According to r²SCAN, the (100) surface of VTaO4 (space group Cmmm) (13.2 Å film) (remark: doubtful: it includes the strain energy of another functional's geometry) has a γ_surf of 1.22 J m⁻². At the SevenNet-l3i5 (machine-learned potential) level, the (100) AsIn2Sb surface (space group No. 115) (20.4 Å slab) shows a γ_surf of 0.33 J m⁻². At the MACE-MPA-0 (machine-learned potential) level, the (001) NiO4W surface (space group No. 13) (4.9 Å slab) shows a γ_surf of 1.18 J m⁻². According to MEAM (force field), the (111) Cu3Pt surface (space group No. 221) (4.3 Å slab) has a γ_surf of 1.37 J m⁻². At the LDA level, the (001) surface of rutile GeO2 (space group P42/mnm) (8.7 Å film) (remark: doubtful: it includes the strain energy of another functional's geometry) shows a γ_surf of 2.53 J m⁻². At the GGA-PBE level, the (001) surface of scheelite-type YVO4 (space group I41/a) (5.7 Å film) shows a γ_surf of 0.58 J m⁻². According to RPBE, the (001) Ge2Pt surface (space group No. 58) (11.7 Å slab) (remark: doubtful: it includes the strain energy of another functional's geometry) has a γ_surf of 0.89 J m⁻². According to MACE-MPA-0+D3(BJ) (machine-learned potential), the (101) GeMg4Si surface (space group No. 123) (10.9 Å slab) has a γ_surf of 0.92 J m⁻². According to MACE-MPA-0 (machine-learned potential), the (11-20) surface of FePd (space group P-6m2) (8.2 Å film) has a γ_surf of 1.66 J m⁻². According to GGA-PBEsol, the (100) GaPRu2 surface (space group No. 4) (14.1 Å slab) has a γ_surf of 2.28 J m⁻². At the GGA-PBEsol level, the (10-10) wurtzite GaN surface (11.0 Å slab) shows a γ_surf of 1.78 J m⁻². According to PET-OMat-S (machine-learned potential), the (111) Al3Ce surface (space group No. 221) (9.9 Å slab) has a γ_surf of 0.96 J m⁻². At the GGA-PBE level, the (010) columbite O2Ti surface (8.2 Å slab) (remark: doubtful: it includes the strain energy of another functional's geometry) shows a γ_surf of 0.76 J m⁻². In the lab, O2Ti (rutile, P42/mnm) shows a mean surface energy of 2.2 J/m² (surface enthalpy). At the r2SCAN+rVV10 level, the (10-10) wurtzite GaSb surface (15.2 Å slab) (remark: doubtful: it includes the strain energy of another functional's geometry) shows a γ_surf of 0.59 J m⁻². According to r²SCAN, the (100) surface of Li2Mg (space group Cmcm) (9.8 Å film) has a γ_surf of 0.61 J m⁻². At the GGA-PBEsol level, the (101) LaP2Ru2 surface (space group No. 139) (11.3 Å slab) shows a γ_surf of 1.76 J m⁻². At the MACE-MPA-0+D3(BJ) (machine-learned potential) level, the (010) BaO5Sr4 surface (space group No. 71) (7.8 Å slab) shows a γ_surf of 0.70 J m⁻². At the GGA-PBE level, the (010) GeN4Si2 surface (space group No. 11) (4.5 Å slab) shows a γ_surf of 2.50 J m⁻². At the optB88-vdW level, the (100) surface of InAg3 (space group I4/mmm) (6.3 Å film) shows a γ_surf of 1.01 J m⁻². According to GGA-PBE, the (110) AgLiTe surface (space group No. 216) (11.5 Å slab) (remark: doubtful: it includes the strain energy of another functional's geometry) has a γ_surf of 0.22 J m⁻². At the MACE-MPA-0 (machine-learned potential) level, the (11-20) Bi-I surface (13.7 Å slab) shows a γ_surf of 0.29 J m⁻². Experiment gives Bi (phase not stated) a mean surface energy of 0.55 J/m² (523 K, approximate value). According to SevenNet-l3i5 (machine-learned potential), the (110) surface of LiMg2Pt (space group Fm-3m) (4.5 Å film) has a γ_surf of 0.66 J m⁻². At the LDA level, the (100) tetragonal rutile O2V surface (4.5 Å slab) shows a γ_surf of 1.28 J m⁻². According to GGA-PBE, the (100) HfO4Ti surface (space group No. 4) (14.6 Å slab) (remark: doubtful: it includes the strain energy of another functional's geometry) has a γ_surf of 1.26 J m⁻². According to GGA-PBE, the (11-20) AlAs3BGa surface (space group No. 156) (9.6 Å slab) has a γ_surf of 0.44 J m⁻². According to MS2, the (110) rock-salt ClNa surface (8.1 Å slab) (remark: doubtful: it includes the strain energy of another functional's geometry) has a γ_surf of 0.35 J m⁻². In experiments on ClNa (Fm-3m), the surface energy is 0.3 J/m² (in air, splitting). According to r²SCAN, the (010) o-PRuZr surface (3.9 Å slab) (remark: doubtful: it includes the strain energy of another functional's geometry) has a γ_surf of 2.29 J m⁻². At the GGA-PBE level, the (0001) beta-N4Sn3 surface (6.9 Å slab) shows a γ_surf of 1.19 J m⁻². According to MEAM (force field), the (111) L12 MnNi3 surface (space group No. 221) (6.2 Å slab) has a γ_surf of 1.56 J m⁻². According to GGA-PBEsol, the (10-10) hexagonal GaInO3 surface (8.6 Å slab) has a γ_surf of 1.01 J m⁻². At the GGA-PBEsol level, the (100) surface of Si2CN4 (space group Aea2) (5.5 Å film) shows a γ_surf of 1.34 J m⁻². At the GGA-PBE level, the (110) zinc-blende AlAs surface (8.1 Å slab) shows a γ_surf of 0.70 J m⁻².